r²SCAN energies of spin-polarised determinants gives the ClV⁺ center in 3C-SiC with a back Sn atom under (−2, −2, −2)% strain a singlet energy relative to the triplet of 0.11 eV.